Calculated properties

Within B3LYP-D4/C-PCM with no outer waters, aqueous [TiO(C2H4NO2)(OH)2(H2O)]⁻ (distorted octahedral, singlet, ligand bound by 1 amine N and 1 carboxyl O; ligand, in any protonation state: glycinate) is found to have a titanium–carboxyl oxygen bond length of 2.121 Å, a Ti–N_amine bond distance of 2.280 Å, a d(Ti–O$_{oxo}$) of 1.668 Å, a Ti–OH bond length of 1.921 Å and a length of the Ti–O(aqua) bond of 2.623 Å.

Within B3LYP-D4/C-PCM with no outer waters, aqueous [Ti(C2H5NO2)(OH)3(H2O)2]⁺ (distorted octahedral, singlet, ligand bound by 1 carboxyl O, protonated at amine N; ligand, in any protonation state: glycinate) is found to have a titanium–carboxyl oxygen bond length of 2.006 Å, a d$_{min}$(Ti–OH) of 1.816 Å, a longest Ti–OH bond length of 1.873 Å, a shortest Ti–O$_w$ bond distance of 2.211 Å and a maximum Ti–O distance to coordinated water of 2.297 Å.